First-principles data

With r²SCAN, we obtain for the (001) tetragonal ZrTiCr2Ge2 surface in I4mm, No. 107 a surface energy of 1.8 J/m2.
With r²SCAN, we obtain for MnFe2Ni9 in P-3m1 a shear modulus of 108 GPa and a Young's modulus of 275 GPa.
With r²SCAN, we obtain for the (110) surface of Ga8BiAs6N in F-43m a surface energy of 0.4 J/m2.
With r²SCAN, we obtain for orthorhombic LaTa2NbN6 in Pnma, No. 62 a formation energy of -1.3 eV/atom.
Calculations on orthorhombic CrVO4 (chromium vanadate) in Pmn2_1, No. 31 (couplings: orders-hse06, transition: Curie, tesla: 5) with HSE06 fit to orders, Monte Carlo yield a Curie temperature by the fit to orders in HSE06 of 24 K.
With r²SCAN, we obtain for monoclinic Na2BeO2 (sodium beryllate) in P2_1/c, No. 14 a density of 2.48 g/cm³, an energy above competing phases of -12 meV/atom and a cohesive energy of 4.40 eV/atom.
With r²SCAN, we obtain for tetragonal MnGaSi in P4/mmm, No. 123 (remark: the magnetic order is undecided) a magnetic moment of 0.3 μB/atom.
Calculations on monoclinic Mn6Fe17O32 in P2/m, No. 10 with r2SCAN+U yield a calculated band gap of 0.3 eV.
With HSE, we obtain for Na4Ga2S5 in P21/c a calculated band gap of 3.6 eV.
With r2SCAN+rVV10, we obtain for rhombohedral AlGeTe in R-3m, No. 166 a formation energy of -0.3 eV/atom.
With r2SCANh, we obtain for tetragonal BeV4O9 in P4/n, No. 85 a magnetic moment of 0.0 μB/atom.
With r²SCAN, we obtain for the (111) monoclinic SrCaFeNbO6 surface in C2/c, No. 15 a surface energy of 1.2 J/m2.
With HSE06+D3, we obtain for cubic cadmium telluride in F-43m, No. 216 a calculated least direct gap of 1.70 eV, a calculated band gap with spin-orbit coupling of 1.39 eV, a density of 5.96 g/cm³ and an energy above competing phases of -250 meV/atom. Experiment gives it a band gap of 1.44 eV (β, 300 K), a band gap of 1.4 eV (zincblende) and a density of 5.85 g/cm³ (polycrystal, hot-pressed).
With r²SCAN, we obtain for orthorhombic TiTa3N6 in Cmcm, No. 63 a formation energy of -1.2 eV/atom.
Calculations on cubic Ba2ZrTiO6 in Fm-3m, No. 225 with diffusion Monte Carlo on cohesion (with LDA's fixed nodes) yield a cohesive energy by diffusion Monte Carlo of 6.55 eV per atom.
With r2SCAN+rVV10, we obtain for rhombohedral Cs4Rb4AuTl6In5 in R-3, No. 148 a magnetic moment of 0.0 μB/atom.
With r2SCAN+U, we obtain for monoclinic AgVF5 in C2/c, No. 15 a formation energy of -2.5 eV/atom.
Calculations on rhombohedral BiCrBPTe6 in R3, No. 146 with r2SCAN+rVV10 yield a largest atomic moment of 3.10 μB, a magnetisation of 0.12 T and a lead of parallel spins over the best other order of 6 meV per magnetic atom.
Calculations on monoclinic Mg3Mn2N4 in C2/m, No. 12 with r²SCAN yield a largest atomic moment of 2.97 μB, a magnetisation of 0.00 T and a lead of parallel spins over the best other order of -245 meV per magnetic atom.
With r2SCAN+rVV10, we obtain for monoclinic InAl2As3 in Cc, No. 9 a density of 4.48 g/cm³ and a cohesive energy of 3.74 eV/atom.
With r2SCAN+U+rVV10, we obtain for LiCrSi2O6 in C2/c a calculated band gap of 3.8 eV.
With r2SCAN+rVV10, we obtain for trigonal Cu5GaO3S in P-3m1, No. 164 a volume of 13 Å³/atom.
With r²SCAN, we obtain for the (210) surface of SrCaGe2O6 in Pmn21 an ionization potential of 6.7 eV.
Calculations on rhombohedral Y6Fe3Ni in R-3m, No. 166 with r²SCAN yield a bulk modulus of 44 GPa.
With r2SCAN+rVV10, we obtain for rhombohedral CrH3 (chromium trihydride) in R-3c, No. 167 a calculated band gap of 1.9 eV.
With r²SCAN, we obtain for monoclinic Ni2Pt3 in C2/m, No. 12 a formation energy of -0.1 eV/atom.
Calculations on NiScSbO5 in P3c1 with r2SCAN+U (remark: the magnetic order is undecided) yield a magnetic moment of 0.0 μB/atom.
Calculations on orthorhombic FeGaB in Cmcm, No. 63 with r²SCAN yield a formation energy of -0.1 eV/atom.
Calculations on triclinic BaSnMoO6 in P-1, No. 2 with r²SCAN yield a density of 5.56 g/cm³, an energy above competing phases of 72 meV/atom and a cohesive energy of 5.50 eV/atom.
Calculations on triclinic HfSbSiSe6 in P-1, No. 2 with r2SCAN+rVV10 yield a formation energy of -0.7 eV/atom.
With r2SCAN+rVV10, we obtain for orthorhombic Cu2RuS3 in Pca2_1, No. 29 a volume of 15 Å³/atom.
With r2SCAN+rVV10, we obtain for trigonal VSb2Se6 in P-31m, No. 162 a calculated band gap of 0.0 eV.